{"formula": "rutile titania", "sg": "P42/mnm, No. 136", "case": "vacant oxygen site complexed with an aluminum dopant on a titanium site, charge 0, spin 1/2, about C1 symmetry, nucleus: Ti with 6 O at 1.86 to 2.04 Å, 2.8 Å from the atom with the most spin", "xc": "HSE06", "remark": "hardly checked against measurements for such a metal; much of the isotropic part may be the PAW potential's error; the orbital term is left out, and may be large", "principal value of A(⁴⁷Ti) with the smallest magnitude [MHz]": 1.45, "⁴⁷Ti hyperfine matrix eigenvalue with the second-largest absolute value [MHz]": 4.76, "⁴⁷Ti hyperfine matrix eigenvalue with the largest absolute value [MHz]": 9.30, "core-polarization contribution to the ⁴⁷Ti isotropic hyperfine coupling [MHz]": 8.55}